Crystal, Case, Functional, Remark, Result
Si(111) covered by 1 ML H (one per top Si atom), "etch step (*Si)SiF3 → *SiF + SiF2(g) (SiF2 leaving; once the site has reacted with 2 HF), 1.15 nm² cell", transition-state theory on rev-vdW-DF2//r²SCAN+rVV10, r2SCAN+rVV10 missed its lab check on barriers, log10 of the rate constant of crossing the barrier in s⁻¹ (25 °C) -21.5; log10 of the rate constant of crossing the barrier in s⁻¹ (250 °C) -6.4; log10 of the rate constant of crossing the barrier in s⁻¹ (600 °C) 1.6
low-cristobalite SiO2(101) carrying 4.9 single (Q³) SiOH groups per 100 Å², "reaction O-H* + SiH3(NSi2H6) → O-SiH2(NSi2H6)* + H2 (first ligand exchange), 1.63 nm² cell", transition-state theory on HSE06-D3(BJ)//r²SCAN+rVV10, r2SCAN+rVV10 missed its lab check on barriers, "log10 of the rate constant of crossing the barrier in s⁻¹ (from the adsorbed state, 300 °C) -0.9; log10 of the rate constant of crossing the barrier in s⁻¹ (from the adsorbed state, 400 °C) 0.8"